Simulation summary

Q: What does DFT (r2SCAN) give for Ga2 Pd9 Sc1 [P4/mmm, No. 123]?
A: The Sc 3d contribution to N(E_F) in states per eV per Sc atom is 0.34, the Pd 4d contribution to N(E_F) in states per eV per Pd atom is 0.75, the Ga 4s contribution to N(E_F) in states per eV per Ga atom is 0.19 and the Ga 4p contribution to N(E_F) in states per eV per Ga atom is 0.16.

Task: estimate the DFT (r2SCAN) result for Co4 Cu1 Ni1 Se8 [F4̄3m, No. 216].
Answer: Cu 3d contribution to N(E_F) in states per eV per Cu atom 0.21, Ni 3d contribution to N(E_F) in states per eV per Ni atom 1.32, Co 3d contribution to N(E_F) in states per eV per Co atom 0.56 and Se 4p contribution to N(E_F) in states per eV per Se atom 0.43

Task: estimate the DFT (r2SCAN) result for Ge10 Li8 Nd7 [Cmmm, No. 65].
Answer: Nd 5d contribution to N(E_F) in states per eV per Nd atom 0.24, Ge 4s contribution to N(E_F) in states per eV per Ge atom 0.007 and Ge 4p contribution to N(E_F) in states per eV per Ge atom 0.18

Q: What does DFT (r2SCAN) give for Al1 Ba1 Pd1 Pt1 [R3m, No. 160]?
A: The Ba 5d contribution to N(E_F) in states per eV per Ba atom is 0.39, the Pd 4d contribution to N(E_F) in states per eV per Pd atom is 0.15, the Pt 5d contribution to N(E_F) in states per eV per Pt atom is 0.16 and the Al 3p contribution to N(E_F) in states per eV per Al atom is 0.42.

Q: What does DFT (r2SCAN) give for Co1 Nb1 Pd1 [Cmcm, No. 63]?
A: The Nb 4d contribution to N(E_F) in states per eV per Nb atom is 0.69, the Co 3d contribution to N(E_F) in states per eV per Co atom is 0.53 and the Pd 4d contribution to N(E_F) in states per eV per Pd atom is 0.18.

Q: What does DFT (r2SCAN) give for weberite-type Ag₂Te₂O₇?
A: The Ag 4d contribution to N(E_F) in states per eV per Ag atom is 0.29, the Te 5s contribution to N(E_F) in states per eV per Te atom is 0.004, the Te 5p contribution to N(E_F) in states per eV per Te atom is 0.003 and the O 2p contribution to N(E_F) in states per eV per O atom is 0.056.

Q: What does DFT (r2SCAN) give for Ta2SiC [P63/mmc]?
A: The Ta 5d contribution to N(E_F) in states per eV per Ta atom is 0.38, the Si 3p contribution to N(E_F) in states per eV per Si atom is 0.22 and the C 2p contribution to N(E_F) in states per eV per C atom is 0.084.

Task: estimate the DFT (r2SCAN) result for Pt3 Zn1 [I4/mmm, No. 139].
Answer: Pt 5d contribution to N(E_F) in states per eV per Pt atom 0.82 and Zn 3d contribution to N(E_F) in states per eV per Zn atom 0.009

Task: estimate the DFT (r2SCAN) result for TaNb14Al [P4/mmm].
Answer: Ta 5d contribution to N(E_F) in states per eV per Ta atom 0.88, Nb 4d contribution to N(E_F) in states per eV per Nb atom 1.10 and Al 3p contribution to N(E_F) in states per eV per Al atom 0.32

Q: What does DFT (r2SCAN) give for Cr1 Pd2 Pt5 [I4/mmm, No. 139]?
A: The Cr 3d contribution to N(E_F) in states per eV per Cr atom is 1.45, the Pd 4d contribution to N(E_F) in states per eV per Pd atom is 1.20 and the Pt 5d contribution to N(E_F) in states per eV per Pt atom is 1.27.

Q: What does DFT (r2SCAN) give for Ba4CaCu3O9 [Pm-3n]?
A: The Ba 5d contribution to N(E_F) in states per eV per Ba atom is 0.021, the Ca 3d contribution to N(E_F) in states per eV per Ca atom is 0.012, the Cu 3d contribution to N(E_F) in states per eV per Cu atom is 0.31 and the O 2p contribution to N(E_F) in states per eV per O atom is 0.33.

Task: estimate the DFT (r2SCAN) result for LaEu2PdPt2Pb3 [Amm2].
Answer: La 5d contribution to N(E_F) in states per eV per La atom 0.71, La 4f contribution to N(E_F) in states per eV per La atom 0.085, Eu 5d contribution to N(E_F) in states per eV per Eu atom 0.53, Eu 4f contribution to N(E_F) in states per eV per Eu atom 1.41, Pd 4d contribution to N(E_F) in states per eV per Pd atom 0.27 and Pt 5d contribution to N(E_F) in states per eV per Pt atom 0.22

Q: What does DFT (r2SCAN) give for Ti8Bi [I4/mmm]?
A: The Ti 3d contribution to N(E_F) in states per eV per Ti atom is 0.99, the Bi 6s contribution to N(E_F) in states per eV per Bi atom is 0.048 and the Bi 6p contribution to N(E_F) in states per eV per Bi atom is 0.26.

Q: What does DFT (r2SCAN) give for Hg1 Lu3 Ru2 [P4/mmm, No. 123]?
A: The Lu 5d contribution to N(E_F) in states per eV per Lu atom is 0.49, the Lu 4f contribution to N(E_F) in states per eV per Lu atom is 0.004, the Ru 4d contribution to N(E_F) in states per eV per Ru atom is 0.43 and the Hg 5d contribution to N(E_F) in states per eV per Hg atom is 0.030.

Q: What does DFT (r2SCAN) give for Au1 Rh2 Sc4 [R3̄m, No. 166]?
A: The Sc 3d contribution to N(E_F) in states per eV per Sc atom is 0.42, the Rh 4d contribution to N(E_F) in states per eV per Rh atom is 0.13 and the Au 5d contribution to N(E_F) in states per eV per Au atom is 0.037.

Task: estimate the r2SCAN+rVV10 result for Nb1 Ni2 Se1 Te2 [P2₁/m, No. 11].
Answer: Ni 3d contribution to N(E_F) in states per eV per Ni atom 0.59, Nb 4d contribution to N(E_F) in states per eV per Nb atom 0.41, Te 5s contribution to N(E_F) in states per eV per Te atom 0.009, Te 5p contribution to N(E_F) in states per eV per Te atom 0.31 and Se 4p contribution to N(E_F) in states per eV per Se atom 0.23

Q: What does DFT (r2SCAN) give for Cu10 Hf1 La1 [Pmmm, No. 47]?
A: The La 5d contribution to N(E_F) in states per eV per La atom is 1.21, the La 4f contribution to N(E_F) in states per eV per La atom is 0.11, the Hf 5d contribution to N(E_F) in states per eV per Hf atom is 1.77 and the Cu 3d contribution to N(E_F) in states per eV per Cu atom is 0.16.

Q: What does DFT (r2SCAN) give for Ni4 Sn1 Y1 [F4̄3m, No. 216]?
A: The Y 4d contribution to N(E_F) in states per eV per Y atom is 0.33, the Ni 3d contribution to N(E_F) in states per eV per Ni atom is 0.77, the Sn 5s contribution to N(E_F) in states per eV per Sn atom is 0.040 and the Sn 5p contribution to N(E_F) in states per eV per Sn atom is 0.68.

Task: estimate the DFT (r2SCAN) result for Al4 Au2 Ca1 Si1 [P4/nmm, No. 129].
Answer: Ca 3d contribution to N(E_F) in states per eV per Ca atom 0.23, Au 5d contribution to N(E_F) in states per eV per Au atom 0.037, Al 3p contribution to N(E_F) in states per eV per Al atom 0.22 and Si 3p contribution to N(E_F) in states per eV per Si atom 0.22

Q: What does r2SCAN+rVV10 give for Ba3Au4Sb4 [Immm]?
A: The Ba 5d contribution to N(E_F) in states per eV per Ba atom is 0.22, the Au 5d contribution to N(E_F) in states per eV per Au atom is 0.099, the Sb 5s contribution to N(E_F) in states per eV per Sb atom is 0.035 and the Sb 5p contribution to N(E_F) in states per eV per Sb atom is 0.42.

Task: estimate the DFT (r2SCAN) result for Ni4 U1 Zn1 [F4̄3m, No. 216].
Answer: U 6d contribution to N(E_F) in states per eV per U atom 0.21, U 5f contribution to N(E_F) in states per eV per U atom 2.62, Ni 3d contribution to N(E_F) in states per eV per Ni atom 0.81 and Zn 3d contribution to N(E_F) in states per eV per Zn atom 0.006

Task: estimate the DFT (r2SCAN) result for Cu3 Ga5 Y2 [Ibam, No. 72].
Answer: Y 4d contribution to N(E_F) in states per eV per Y atom 0.72, Cu 3d contribution to N(E_F) in states per eV per Cu atom 0.11, Ga 4s contribution to N(E_F) in states per eV per Ga atom 0.035 and Ga 4p contribution to N(E_F) in states per eV per Ga atom 0.27

Task: estimate the r2SCAN+rVV10 result for Te8 Ti4 Zr1 [R3̄m, No. 166].
Answer: Zr 4d contribution to N(E_F) in states per eV per Zr atom 0.67, Ti 3d contribution to N(E_F) in states per eV per Ti atom 0.99, Te 5s contribution to N(E_F) in states per eV per Te atom 0.005 and Te 5p contribution to N(E_F) in states per eV per Te atom 0.10

Task: estimate the DFT (r2SCAN) result for CoRh5Ir6 [Immm].
Answer: Co 3d contribution to N(E_F) in states per eV per Co atom 1.03, Rh 4d contribution to N(E_F) in states per eV per Rh atom 1.01 and Ir 5d contribution to N(E_F) in states per eV per Ir atom 0.94

Task: estimate the DFT (r2SCAN) result for Ca1 Cu6 Ni6 [Immm, No. 71].
Answer: Ca 3d contribution to N(E_F) in states per eV per Ca atom 0.12, Ni 3d contribution to N(E_F) in states per eV per Ni atom 0.98 and Cu 3d contribution to N(E_F) in states per eV per Cu atom 0.14

Task: estimate the DFT (r2SCAN) result for Mn4 Ni1 Zr5 [P4/mmm, No. 123].
Answer: Zr 4d contribution to N(E_F) in states per eV per Zr atom 0.72, Mn 3d contribution to N(E_F) in states per eV per Mn atom 0.38 and Ni 3d contribution to N(E_F) in states per eV per Ni atom 0.48

Task: estimate the r2SCAN+rVV10 result for La8As3P4 [C2/m].
Answer: La 5d contribution to N(E_F) in states per eV per La atom 0.59, La 4f contribution to N(E_F) in states per eV per La atom 0.043, As 4s contribution to N(E_F) in states per eV per As atom 0.002, As 4p contribution to N(E_F) in states per eV per As atom 0.072 and P 3p contribution to N(E_F) in states per eV per P atom 0.053

Q: What does DFT (r2SCAN) give for Al2 Au9 Ca1 [I4₁/amd, No. 141]?
A: The Ca 3d contribution to N(E_F) in states per eV per Ca atom is 0.39, the Au 5d contribution to N(E_F) in states per eV per Au atom is 0.096 and the Al 3p contribution to N(E_F) in states per eV per Al atom is 0.49.

Q: What does DFT (r2SCAN) give for Sc2MnCo3 [P63/mmc]?
A: The Sc 3d contribution to N(E_F) in states per eV per Sc atom is 0.37, the Mn 3d contribution to N(E_F) in states per eV per Mn atom is 0.51 and the Co 3d contribution to N(E_F) in states per eV per Co atom is 0.69.

Task: estimate the DFT (r2SCAN) result for Cu6 Ga6 Sr1 [Immm, No. 71].
Answer: Sr 4d contribution to N(E_F) in states per eV per Sr atom 0.58, Cu 3d contribution to N(E_F) in states per eV per Cu atom 0.11, Ga 4s contribution to N(E_F) in states per eV per Ga atom 0.053 and Ga 4p contribution to N(E_F) in states per eV per Ga atom 0.30

Q: What does DFT (r2SCAN) give for HfTi3Al3 [P63/m]?
A: The Hf 5d contribution to N(E_F) in states per eV per Hf atom is 0.49, the Ti 3d contribution to N(E_F) in states per eV per Ti atom is 0.78 and the Al 3p contribution to N(E_F) in states per eV per Al atom is 0.11.

Q: What does DFT (r2SCAN) give for Ir3Zn22 [C2/m]?
A: The Ir 5d contribution to N(E_F) in states per eV per Ir atom is 0.47 and the Zn 3d contribution to N(E_F) in states per eV per Zn atom is 0.007.